Computed values

amorphous HfO2 with 6.7 OH per nm², reaction O-H* + HfCp(NMe2)3 → O-Hf(C5H5)(NMe2)2* + HNMe2 (HfCp(NMe2)3 = (cyclopentadienyl)tris(dimethylamido)hafnium) at a full inhibitor layer of 3-hexyne (bound by hexyne + H* → C6H11*; 2.5 per nm²), 1.19 nm² cell by r2SCAN+rVV10 (remark: not checked against measurements; a surface atom is drawn up, over an unknown barrier; an unconfirmed saddle; one patch of a glass that a learned potential made) → transition-state energy (relative to the separated reactants) 1.37 eV, activation barrier (from the adsorbed state) 2.14 eV, shift of the transition-state energy by the inhibitor (inhibited less uninhibited surface, each at its best site) 3.10 eV
bare Ru(0001) surface, reaction Ru(EtCp)2 → C14H17Ru* + H* (by C-H scission; Ru(EtCp)2 = bis(ethylcyclopentadienyl)ruthenium) at a full inhibitor layer of hexafluoroacetylacetone (enol) (bound by Hhfac → C5HO2F6* + ½ H2; 2.5 per nm²), simulation cell cross-section 1.57 nm² by rev-vdW-DF2//r2SCAN+rVV10 (remark: not checked against measurements; the inhibitors move aside, over an unknown barrier) → transition-state energy (relative to the separated reactants) 0.48 eV, activation barrier (from the adsorbed state) 1.09 eV, shift of the transition-state energy by the inhibitor (inhibited less uninhibited surface, each at its best site) 2.31 eV, reaction energy (from the separated reactants to the adsorbed products) -0.27 eV
bare W(110) surface, reaction HfCp(NMe2)3 → Hf(C5H5)(NMe2)2* + NMe2* (HfCp(NMe2)3 = (cyclopentadienyl)tris(dimethylamido)hafnium) at a full inhibitor layer of HCOOH (bound by HCOOH → CHO2* + ½ H2; 7.4 per nm²), less one molecule per cell,, simulation cell cross-section 1.48 nm² by rev-vdW-DF2//r2SCAN+rVV10 (remark: not checked against measurements; from a constrained structure, not a true saddle; the inhibitors move aside, over an unknown barrier) → transition-state energy (relative to the separated reactants) 2.96 eV, activation barrier (from the adsorbed state) 3.82 eV, shift of the transition-state energy by the inhibitor (inhibited less uninhibited surface, each at its best site) 5.34 eV
amorphous SiO2 with 4.1 OH per 100 Å² of surface, reaction Ru(tmm)(CO)3 → Ru(tmm)(CO)2* + CO (Ru(tmm)(CO)3 = tricarbonyl(trimethylenemethane)ruthenium) at a full inhibitor layer of (tert-butyl)(dimethylamino)dimethylsilane (bound by SiMe2(tBu)(NMe2) + H* → SiC6H15* + C2H7N; 2.1 per nm²), less one molecule per cell,, simulation cell cross-section 1.45 nm² by HSE06-D3(BJ)//r2SCAN+rVV10 (remark: not checked against measurements; one patch of a glass that a learned potential made; the slab has a lower form) → transition-state energy (relative to the separated reactants) 1.16 eV, activation barrier (from the adsorbed state) 1.85 eV, shift of the transition-state energy by the inhibitor (inhibited less uninhibited surface, each at its best site) 0.22 eV, reaction energy (from the separated reactants to the adsorbed products) 0.95 eV, reaction energy (from the separated reactants to the separated products) 1.15 eV